Calculated properties

LDA (VWN) gives LiIr2Si (Fm-3m) a density of states within about 0.4 eV of the Fermi level of 0.316 states/eV per atom. DFT-r2SCAN predicts that AgCuIn<sub>2</sub> (P-6m2) has a density of states within about 0.4 eV of the Fermi level of 0.313 states/eV per atom. DFT-PBEsol gives NaLaNiCuAs<sub>2</sub> (P-6m2) (2 + 2 superlattice) a density of states within about 0.4 eV of the Fermi level of 0.528 states/eV per atom, a shear modulus (Hill average) of 35.06 GPa, a Young's modulus (Hill average) of 86.97 GPa, an elastic constant C11 of 157.2 GPa, an elastic constant C12 of 68.55 GPa and an elastic constant C13 of 25.73 GPa. DFT-PBEsol gives Ag3In (I4/mmm) a density of states within about 0.4 eV of the Fermi level of 0.285 states/eV per atom.